Computed values

1. amorphous InGaZnO4 (cooled at 3 K/ps), O atom (bonded to 1 In and 2 Ga; 2.76 Å from the defect) at interstitial H (charge -1; as H on metal; nearest metals In at 1.8 Å, Ga at 2.7 Å, Zn at 2.9 Å, Ga at 2.9 Å and In at 2.9 Å): LAK on r2SCAN geometries (remark: such values missed their lab check; a learned potential made the glass; usually not the lowest form at this charge; includes a lasting rearrangement of the glass) electric quadrupole coupling constant C_Q of the O-17 nucleus 4.67 MHz